C on O's site near the interface of amorphous SiO2 on amorphous InGaZnO4 (model 2), 4.0 Å into the amorphous InGaZnO4 from interface 1
functional: TASK
remark: one site in one model; a metastable level in HSE06; the glass itself may hold the carrier; the same calculation in HSE06 missed its lab check
Fermi level above the amorphous InGaZnO₄ VBM at which charge states -1 and -2 have equal formation energy: 1.75 eV

V_O with added N near the a-Al₂O₃/a-InGaZnO₄ interface, distance from interface 1 into the amorphous InGaZnO₄: 2.4 Å
functional: HSE06 hybrid DFT
remark: one site in one model; the glass itself may hold the carrier; a nearby site is lower; a lower state of another sort isn't counted; includes a wider rearrangement of the stack; its depth differs with its charge; this method missed its lab check
Fermi level above the amorphous InGaZnO₄ VBM at which charge states +3 and +2 have equal formation energy: 1.69 eV

H_i point defect near the interface of a-HfO₂ on a-InGaZnO₄, on the a-HfO₂ side, 5.6 Å from interface 2, bonds: 1 O at charge +1, 2 Hf at charge -1
functional: HSE06 hybrid DFT
remark: one site in one model; one charge is only metastable; this method missed its lab check
Fermi level above the amorphous InGaZnO₄ VBM at which charge states +1 and -1 have equal formation energy: 3.72 eV
CTL (+1/-1) depth below the a-InGaZnO₄ CBM: -1.09 eV
Fermi level above the amorphous HfO₂ VBM at which charge states +1 and -1 have equal formation energy: 3.33 eV
CTL (+1/-1) depth below the a-HfO₂ CBM: 2.22 eV